Calculated properties

crystal  space group  theory  mean density of states in a window of roughly ±0.2 eV centred on EF [states/eV per atom]  ⟨vF⟩ [10⁵ m/s]
intermetallic MgTiAgIn  P4mm  HSEsol  0.444  5.793